Crystal, Symmetry, Case, Theory, Remark, Surface energy [J/m2]
MgGeN2, I-42d, "(110) facet, 5.0 Å slab", revTPSS, doubtful: it includes the strain energy of another functional's geometry, 1.8
EuLi2GeS4, I-42m, "(100) facet, 9.7 Å slab", DFT (r2SCAN), -, 0.5
AgScTe2, P-42_1m, "(001) facet, 13.7 Å slab", DFT (r2SCAN), -, 0.3
ScSbTe, I4/mmm, "(100) facet, 8.3 Å slab", WC, doubtful: it includes the strain energy of another functional's geometry, 0.7
BiGaSr4, C2/c, "(010) facet, 14.7 Å slab", DFT-PBEsol, -, 0.4
ordered Cd0.4Hg0.4Zn0.2S, I-4m2, "(100) facet, 8.1 Å slab", DFT (r2SCAN), -, 0.4
Au2Sb, P63/mmc, "(11-20) surface, 4.2 Å film", DFT (r2SCAN), -, 0.5
LuSeO3F, P2_1/m, "(010) facet, 10.3 Å slab", PET-OMat-S (machine-learned potential), -, 0.4
In2B2As3Sb, Cm, "(010) surface, 7.4 Å film", MACE-MPA-0 (machine-learned potential), -, 0.3
CoFe3Mn3, R3m, "(11-20) facet, 4.9 Å slab", DFT (r2SCAN), not the ground state, 2.0
InCu3Ag2, Cm, "(010) facet, 6.1 Å slab", DFT (r2SCAN), -, 1.0
HgEu, Pm-3m, "(110) facet, 8.1 Å slab", PET-OMat-S (machine-learned potential), -, 0.5